Computed values

Sn5(BF4)F9 in P21/c, no. 14 was studied in r²SCAN+rVV10, where its shear modulus equals 11 GPa and its Young's modulus equals 27 GPa.
Within r2SCAN, thorium hexaboride (ThB6) in Pm-3m, no. 221 is found to have a shear modulus of 131 GPa and a Young's modulus of 323 GPa.